- stannite SnZnAg2S4: r²SCAN energy of formation -0.48 eV/atom